Calculated properties

An In atom (bonded to 5 O; 3.66 Å from the defect) at an O vacancy holding two H (charge 0; as two H on metals; the missing O was bonded to 2 In and 2 Zn; nearest metals Zn at 1.8 Å, Zn at 2.0 Å, In at 2.2 Å, Ga at 3.4 Å and Ga at 3.5 Å) in amorphous InGaZnO4 quenched at 270 K/ps was studied in LAK on r2SCAN geometries (remark: such values missed their lab check, which had only other elements; a learned potential made the glass; includes a lasting rearrangement of the glass), where its ¹¹⁵In nuclear quadrupole coupling constant (C_Q) equals 187 MHz.